| compound | space group | system | method | remark | ω_max(Γ) [cm-1] |
|---|---|---|---|---|---|
| shirokshinite (F2KMg2NaO10Si4) | - | - | r2SCAN | without LO-TO splitting | 1149 |
| NaRhTe2 | R-3m | - | PBEsol | without LO-TO splitting | 207 |
| Si3Sn7 | R3m | - | r2SCAN | without LO-TO splitting | 439 |
| Al4S7Sr | C2/c | - | PBEsol | without LO-TO splitting | 518 |
| InAl3P3Bi | P3m1 | at 1.5 GPa | GFN1-xTB (tight binding) | without LO-TO splitting | 379 |
| LuBr2Cl | P1 | on the lattice of InBr2Cl | rVV10 | without LO-TO splitting | 244 |
| LaNiRuSi2 | I-4m2 | - | MACE-MPA-0 (machine-learned potential) | without LO-TO splitting | 329 |
| AlCuMo2 | P4/mmm | - | SOGGA11 | without LO-TO splitting | 302 |
| YMgNS | R-3m | - | rVV10 | without LO-TO splitting | 472 |
| AgCaPd2Zn2 | P-3m1 | - | PBEsol | without LO-TO splitting | 208 |
| Al3GeZr2 | Pmm2 | - | r2SCAN | without LO-TO splitting | 473 |
| Na2PRbS4 | I-42m | - | SG4 | without LO-TO splitting | 534 |
| AlMn3Si2 | Cmmm | using the Mn3Ga2Al cell parameters | PET-OMat-S (machine-learned potential) | without LO-TO splitting | 322 |
| TaRh | P4/nmm | - | PET-OMAD-S (machine-learned potential) | without LO-TO splitting | 199 |
| CLaN2O2Y | P3m1 | at a pressure of 5 GPa | HSE06 | without LO-TO splitting | 2180 |
| O4SnZr | P21/c | - | PBEsol | without LO-TO splitting | 745 |
| Hg2SnGeSb4 | I-4 | - | SevenNet-0 (machine-learned potential) | without LO-TO splitting | 170 |
| Al2MoW | Fm-3m | - | EAM (force field) | without LO-TO splitting | 252 |
| AlCoGe | P4/nmm | -1% equibiaxial strain in (110) | PET-OMat-S (machine-learned potential) | without LO-TO splitting | 360 |
| BNiRh2Sc | P4/mmm | - | PET-OMat-S (machine-learned potential) | without LO-TO splitting | 605 |
| AlIn2Mg | I-4m2 | -1.5% equibiaxial strain in (001) | HSE06 | without LO-TO splitting | 198 |
| BaLa2O6Sn | R3 | uniaxial [0001] strain of -3% | r2SCAN | without LO-TO splitting | 574 |
| Ta3W2Zr | P4/mmm | - | PBEsol | without LO-TO splitting | 186 |
| GeO6Y2Zn | R-3 | - | r2SCAN | without LO-TO splitting | 718 |